DFT results

PBEsol on HSE06 geometries gives a defect pair of substitutional sulfur and oxygen in an interstitial position in diamond-cubic germanium (at the measured lattice, charge +1, spin 1/2, about C1 symmetry, nucleus: Ge with 4 Ge at 2.44 to 2.45 Å, 3.92 Å from the atom with the most spin) (remark: the isotropic part lacks core polarization) an a_iso(⁷³Ge) of -21.4 MHz and a ⁷³Ge anisotropic hf coupling A_aniso (A∥ = A_iso + 2A_aniso) of -1.05 MHz.